## tetragonal CeTeCl in P4/nmm
r²SCAN+rVV10 shifted to the HSE06 gap results
index of refraction at 589 nm for light polarized perpendicular to the c-axis: 3.11
nc(589 nm): 2.92

## monoclinic VZnF6 in C2/m
r²SCAN+U shifted to the HSE06 gap results
refractive index at 589 nm in a direction 49° from the a axis: 1.59
principal index of refraction at λ = 589 nm with vibration direction 14° from c: 1.62
nb(589 nm): 1.62

## CrVO4 in P2/c
r²SCAN+U shifted to the HSE06 gap results
nb(589 nm): 2.97
principal index of refraction at λ = 589 nm with vibration direction 40° from c: 3.14
refractive index at 589 nm in a direction 40° from the a axis: 3.40

## hexagonal disodium diselenide in P-62m
r²SCAN+rVV10 shifted to the HSE06 gap results
index of refraction at 589 nm for light polarized perpendicular to the c-axis: 1.90
nc(589 nm): 2.97

## rhombohedral Ni2TmSbO6 in R3
r²SCAN+U shifted to the HSE06 gap results
index of refraction at 589 nm for light polarized perpendicular to the c-axis: 2.03
nc(589 nm): 2.01

## rhombohedral ZnTiS3O12 in R3c
r²SCAN shifted to the HSE06 gap results
index of refraction at 589 nm for light polarized perpendicular to the c-axis: 1.78
nc(589 nm): 1.79

## triclinic Ag(C2H6N2S)(CN) in P-1
r²SCAN+rVV10 shifted to the HSE06 gap results
refractive index at 589 nm in a direction 41° from the a axis: 1.72
refractive index at 589 nm in a direction 51° from the a axis: 1.88
principal index of refraction at λ = 589 nm with vibration direction 16° from c: 2.04

## monoclinic lithium yttrium iodide in C2
r²SCAN shifted to the HSE06 gap + spin-orbit coupling results
principal refractive index at 589 nm (axis nearly normal to the ab plane): 2.10
refractive index at 589 nm in a direction 5° from the a axis: 2.11
nb(589 nm): 2.11

## triclinic CoRb4O4 in P-1
r²SCAN+U shifted to the HSE06 gap results
principal index of refraction at λ = 589 nm with vibration direction 22° from c: 1.83
refractive index at 589 nm in a direction 22° from the a axis: 1.84
n (λ = 589 nm, E at 45° to b): 1.87

## C4H8N2OS in P21/c
r²SCAN+rVV10 shifted to the HSE06 gap results
n(589 nm) nearly ⊥ bc: 1.66
nb(589 nm): 1.72
principal index of refraction at λ = 589 nm with vibration direction 10° from c: 1.91

## tetragonal V2BiLuO8 in I-4m2
r²SCAN shifted to the HSE06 gap results
index of refraction at 589 nm for light polarized perpendicular to the c-axis: 2.20
nc(589 nm): 2.41

## monoclinic Ag2YSbS4 in P2/m
r²SCAN shifted to the HSE06 gap results
refractive index at 589 nm in a direction 5° from the a axis: 4.06
principal refractive index at 589 nm (axis nearly normal to the ab plane): 4.53
nb(589 nm): 4.66

## orthorhombic Mn2Na4O5 in Fddd
r²SCAN+U shifted to the HSE06 gap results
refractive index na at 589 nm: 2.05
nb(589 nm): 1.87
nc(589 nm): 1.85

## TlBi2PuO8 in C2/m
r²SCAN shifted to the HSE06 gap results
principal index of refraction at λ = 589 nm with vibration direction 29° from c: 1.88
refractive index at 589 nm in a direction 27° from the a axis: 2.49
nb(589 nm): 2.56

## tetragonal silver gallate in I-42d
r²SCAN shifted to the HSE06 gap results
index of refraction at 589 nm for light polarized perpendicular to the c-axis: 2.34
nc(589 nm): 2.05

## tetragonal PuTlF4 in P4/mmm
r²SCAN shifted to the HSE06 gap results
index of refraction at 589 nm for light polarized perpendicular to the c-axis: 1.73
nc(589 nm): 1.72